Calculated properties

α-cristobalite SiO2(101) slab bearing 4.9 single silanols (≡Si-OH) per square nanometer of surface, band of the scissor of CH2 bonded to two C (mixed with the antisymmetric deformation of CH3 bonded to C; one mode per cell) at the reacting site after the step O-H* + Si(nPr)Cl3 → O-Si(nPr)Cl2* + HCl, 1.6 nm² cell by PBEsol (remark: not checked against measurements; the product may have lower forms; rough, from few k-points) => infrared band strength per cell, summed over the two in-plane axes 6.6 km/mol
otherwise H-covered Si(110), band of the wag of SiH2 bonded to Cl and Si (one mode per cell) at the reacting site after the step SiH2Cl2(g) → SiH2Cl* + Cl* (at two bonded surface atoms (bare Si and bare Si)), 1.3 nm² cell by rev-vdW-DF2 (remark: not checked against measurements; the product may have lower forms) => IIR per cell (E ⊥ surface) 95 km/mol